Computed values

Q: What does r2SCAN+SOC give for orthorhombic AuBi(001) surface (Fddd) (11.6 Å film)?
A: The density of states within about 0.2 eV of the Fermi energy is 0.427 states/eV per atom.

Q: What does DFT (PBEsol) give for orthorhombic Ag₂CoSc₆ (Amm2)?
A: The density of states within about 0.4 eV of the Fermi energy is 1.390 states/eV per atom.